Within r2SCAN, YPt4Zn2Al (R-3m) is found to have a formation energy of -0.90 eV per atom.